First-principles data

WNi in P4/mmm / DFT (LDA) / DOS within ~0.2 eV of E_F: 0.861 states/eV per atom / average Fermi velocity: 4.278 10⁵ m/s